Computed values

crystal	case	functional	remark	result
breakdown of Hf(NH₃)I already adsorbed on Hf/N-terminated HfN(100) into HfI* and NH₃*	-	RPBE//rev-vdW-DF2	the saddle is mainly another motion than the bond's breaking	activation barrier from the adsorbed reactant 0.60 eV
splitting of surface-bound SiH₂N(C(CH₃)(NCH₃))(CH₃) into surface-bound SiHN(C(CH₃)(NCH₃))(CH₃) and one hydrogen adatom on the CoSi₂(110) face terminated by both cobalt and silicon	-	r2SCAN+rVV10//rev-vdW-DF2	the same calculation in rev-vdW-DF2 missed its lab check	activation barrier from the adsorbed reactant 0.09 eV
reaction Ni(tmeda)Cl2* → Ni(tmeda)Cl* + Cl* on Al/Ni-terminated NiAl(110) precovered with 5.5 C2H5 per nm²	1.64 nm² cell, tmeda: tetramethylethylenediamine	rev-vdW-DF2	this method missed its lab check on clean surfaces' barriers; the layer has a lower arrangement that the search missed; the saddle has no imaginary mode on a rigid slab; the layer rearranges into a higher form than its reference, and a lower one may exist; the search may have missed a lower arrangement of the layer	activation barrier from the adsorbed reactant 0.45 eV
surface reaction Ir(acac)(CO)₂* → Ir(CH₃C(O)CC(CH₃)O)(CO)₂* + H* on the Ir(111) surface carrying 23.0 preadsorbed B per square nanometre	1.61 nm² cell, acac: acetylacetonate	rev-vdW-DF2	this method missed its lab check on clean surfaces' barriers; the layer has a lower arrangement that the search missed; the search may have missed a lower arrangement of the layer	activation barrier from the adsorbed reactant 2.37 eV; energy of the transition state relative to the gas-phase reactant -0.27 eV; energy of the transition state less that on the clean surface, both relative to the gas 1.70 eV
HCOOH* → HCO* + OH* on (CH₃)₃CN/Mo(110) ((CH₃)₃CN precoverage = 1.7 nm⁻²)	simulation cell of 1.75 nm² in the surface plane	r2SCAN+rVV10//rev-vdW-DF2	the same calculation in rev-vdW-DF2 missed its lab check on clean surfaces' barriers	activation barrier from the adsorbed reactant 0.27 eV; reverse activation barrier from the separately adsorbed products 1.94 eV
cleavage of adsorbed SiH₃CH₃ to adsorbed CH₃ plus adsorbed SiH₃ on Si-terminated MnP-type RhSi(011) (b < a < c) precovered to 12.6 Si per nm²	simulation cell of 1.58 nm² in the surface plane	RPBE//rev-vdW-DF2	the search may have missed a lower arrangement of the layer; the reactant is unbound in this method, so this means little	activation barrier from the adsorbed reactant 1.77 eV
the reaction CF2* → CF* + F* on Rh(100)	-	r2SCAN+rVV10//rev-vdW-DF2	the same calculation in rev-vdW-DF2 missed its lab check	activation barrier from the adsorbed reactant 0.27 eV
HfSi(210) surface reaction SiF₂I₂* → SiFI₂* + F* (Si-terminated slab, cell edges b < c < a)	-	RPBE//rev-vdW-DF2	an adsorbate has partly split; it probably has a faster way to split	activation barrier from the adsorbed reactant 0.74 eV
CH₃Cl* → CH₃* + Cl* on Al/Cu-terminated η2-CuAl(001) (axes b < c < a)	-	optB88-vdW//rev-vdW-DF2	the same calculation in rev-vdW-DF2 missed its lab check	activation barrier from the adsorbed reactant 0.43 eV; energy of the transition state relative to the gas-phase reactant -0.05 eV
CH₃OH* dissociation to CH₂OH* and H* on Mo/Si-terminated t-MoSi₂(110)	-	optB88-vdW//rev-vdW-DF2	the same calculation in rev-vdW-DF2 missed its lab check; the barrier may be too low, as DFT didn't follow the whole path	activation barrier from the adsorbed reactant 1.36 eV; energy of the transition state relative to the gas-phase reactant 0.46 eV
reaction Ru(chd)(CO)3* → Ru(CO)3* + chd* on Ru(10-15) precovered with 11.8 H per nm²	1.69 nm² cell, chd: 1,3-cyclohexadiene	optB88-vdW//rev-vdW-DF2	the same calculation in rev-vdW-DF2 missed its lab check on clean surfaces' barriers; an adsorbed state may be short-lived; DFT didn't follow the whole path	activation barrier from the adsorbed reactant 1.25 eV
breakdown of CH₃NH₂ already adsorbed on Si/Ti-terminated Ti₅Si₃(0001) into CH₃* and NH₂*	-	RPBE//rev-vdW-DF2	the program warned about an electronic state	activation barrier from the adsorbed reactant 1.60 eV; energy of the transition state relative to the gas-phase reactant 0.75 eV
the reaction Ru(CH3NC(CH3)NCH2)(Me-amd)(CO)2* → Ru(Me-amd)(CO)2* + CH3NC(CH3)NCH2* on Al/Ru-terminated RuAl(110)	Me-amd: N,N'-dimethylacetamidinate	rev-vdW-DF2	this method missed its lab check; the barrier may be far too high, as the path may not begin at the reactant's lowest pose	activation barrier from the adsorbed reactant 0.88 eV
reaction NiCp(NO)* → Ni(NO)* + (Cp)* on Ni/Si-terminated NiSi(111) precovered with 2.6 Si per nm²	simulation cell of 1.16 nm² in the surface plane	RPBE//rev-vdW-DF2	an adsorbed state may be short-lived; the path may rise further; only an estimate, as no saddle converged	activation barrier from the adsorbed reactant 0.99 eV
reaction Cu(Me-amd)* → Cu(CH3NC(CH3)NCH2)* + H* on Al-terminated θ-CuAl2(001) precovered with 6.8 CH3 per nm²	1.46 nm² cell, Me-amd: N,N'-dimethylacetamidinate	rev-vdW-DF2	this method missed its lab check on clean surfaces' barriers; the surface itself rearranges; the layer rearranges into a higher form than its reference, and a lower one may exist	activation barrier from the adsorbed reactant 1.59 eV; energy of the transition state relative to the gas-phase reactant -1.91 eV; energy of the transition state less that on the clean surface, both relative to the gas 1.83 eV
reaction Mo((CH3)3CN)2* → Mo(CH3C(CH2)(CH3)N)((CH3)3CN)* + H* on Si-terminated Mo5Si3(110)	-	optB88-vdW//rev-vdW-DF2	the same calculation in rev-vdW-DF2 missed its lab check	activation barrier from the adsorbed reactant 1.55 eV